DFT results

| compound | symmetry | theory | bulk modulus [GPa] |
|---|---|---|---|
| KSnH | Ama2 | DFT-LDA | 19 |
| CGeSi4 | Cm | PET-OMat-S (machine-learned potential) | 105 |